{"compound": "Ruddlesden-Popper Sr3Fe2O6", "method": "r2SCAN", "maximum phonon frequency ω_max at the Gamma point (no NAC) [cm^-1]": 640, "strongest IR peak intensity normalized to the sum of all IR intensities [%]": 46, "integrated molar absorption coefficient of the strongest IR line [km/mol per formula unit]": 4049, "total IR intensity per unit volume [km/mol per Å³]": 58.66, "wavenumber of the most intense infrared absorption band [cm^-1]": 293}
{"compound": "(001)-oriented stannite Ag2CdGeSe4 surface", "method": "r2SCAN", "ionisation energy [eV]": 5.24}
{"compound": "(01-12)-oriented trigonal Fe5Sn surface", "space_group": "P-3m1", "method": "r2SCAN+rVV10", "vacuum work function [eV]": 4.66}
{"compound": "hexagonal Hf6FeGa2", "space_group": "P-62m", "method": "r2SCAN", "formation enthalpy [eV/atom]": -0.32}
{"compound": "Zr4C3O", "space_group": "Cmmm", "method": "r2SCAN", "lowest principal value of ρ_e-ph at 300 K from r2SCAN with any correction for spin-orbit interaction [μΩ cm]": 15.68}
{"compound": "(01-12)-oriented trigonal Fe2Co3Al surface", "space_group": "P-3m1", "method": "r2SCAN", "vacuum work function [eV]": 4.82}
{"compound": "anti-PbCl2-type Cs2Se", "method": "HSE06, with r2SCAN's spin-orbit correction", "computed bandgap of the photodiode absorber [eV]": 3.00}
{"compound": "AgHgS", "space_group": "C2/m", "method": "r2SCAN", "computed VBM–CBM gap [eV]": 1.30}
{"compound": "Y2RuOs3", "space_group": "P63/mmc", "method": "r2SCAN", "bulk modulus [GPa]": 212}
{"compound": "monoclinic Sc4ZrN4", "space_group": "Cm", "system": "spin-orbit: if heavy", "method": "r2SCAN with the coupling to phonons", "r2SCAN electronic specific heat coefficient γ, including any spin-orbit correction [mJ/(mol K²)]": 9.37}
{"compound": "triclinic Fe7Ti5O18", "space_group": "P1", "method": "r2SCAN+U+rVV10", "maximum longitudinal piezoelectric coefficient d_33 [pC/N]": 2.92, "highest longitudinal piezoelectric stress constant [C/m²]": 0.48, "largest thin-film transverse piezoelectric coefficient e31,f [C/m²]": 0.45, "d_h [pC/N]": 1.0, "largest shear component of the piezoelectric tensor d_ij [pC/N]": 6.2}
{"compound": "Ca2HoTaO6", "space_group": "P21/c", "method": "Boltzmann equation in r2SCAN", "r2SCAN BTE coherent share of κ_lat at 300 K [%]": 17.64, "ratio of largest to smallest principal lattice thermal conductivity at 300 K from the phonon Boltzmann equation at the r²SCAN level": 1.14, "lowest directional κ_L at 300 K (r2SCAN, phonon BTE) [W/m·K]": 2.99, "average phonon broadening relative to mode frequency at 300 K from the BTE with the r2SCAN functional [%]": 3.16, "isotropic average of the lattice thermal conductivity at 300 K at the r2SCAN level [W/m·K]": 3.13}
{"compound": "tetragonal Pd5InP", "space_group": "P4/mmm", "method": "r2SCAN", "shear modulus μ [GPa]": 60, "Young's modulus E [GPa]": 160}
{"compound": "mullite-type Bi2Fe2Al2O9", "method": "r2SCAN+U", "net magnetization [μ_B/atom]": 0.00}
{"compound": "RbAgPS3", "space_group": "C2/m", "method": "r2SCAN", "density [g/cm^3]": 3.39, "energy relative to the most stable decomposition products [meV per atom]": -13, "E_coh [eV/atom]": 3.35}
{"compound": "Ta4BeAl", "space_group": "P4/mcc", "system": "(101) surface", "method": "r2SCAN", "vacuum work function [eV]": 4.14}